{"compound": "orthorhombic Bi₂Pd₅", "space_group": "#66", "method": "r²SCAN", "unscreened plasma energy of free electrons [eV]": 3.64, "least unscreened plasma energy over polarisations [eV]": 3.15, "plasmonic quality −ε1/ε2 at 633 nm": 0.27, "sunlight absorbed by an opaque piece [%]": 36, "daylight through a 10 nm film [%]": 20, "width of hyperbolic range [eV]": 0.00}
{"compound": "tetragonal Al₄Cu₃PdLa₂", "space_group": "#115", "method": "r²SCAN", "unscreened plasma energy of free electrons [eV]": 4.38, "least unscreened plasma energy over polarisations [eV]": 3.59, "lowest plasmon [eV]": 13.05, "plasmonic quality −ε1/ε2 at 633 nm": 0.47, "sunlight absorbed by an opaque piece [%]": 36, "daylight through a 10 nm film [%]": 34}